Calculated properties

| Formula | Space group | Case | Method | Result |
|---|---|---|---|---|
| CuNi4La2Si3 | P-4m2 | -0.5% (110) biaxial strain | DFT-LDA | density of states within about 0.2 eV of the Fermi level 0.704 states/eV per atom |
| Fe4CoIn2 | R-3m | - | DFT-LDA | density of states within about 0.2 eV of the Fermi level 0.675 states/eV per atom; spin polarisation near the Fermi level -17.07 %; largest spin moment on one atom 2.283 μB |